Computed values

At the HSE level, Ga2Nb2Ti [P4/mbm] shows a D(E) averaged from about 0.4 eV below to about 0.4 eV above EF of 0.559 states/eV per atom.